Calculated properties

Hf$_4$Zr$_3$C$_2$N$_5$ in I4mm; DFT-PBEsol; bulk modulus B$_0$: 269 GPa
palladium tin selenide (PdSnSe$_3$), Bi$_{\mathrm{Se}}$ center (next to 3 Pd) in a sheet, site fraction 1/12; DFT-PBEsol; ΔE$_{sub}$: 0.5 eV